Simulation summary

DFT-r2SCAN predicts that In₂GaP₃ [Imm2, No. 44] (+4.5% shear strain between [010] and [001]) (remark: without LO-TO splitting) has a top zone-centre optical mode of 368 1/cm.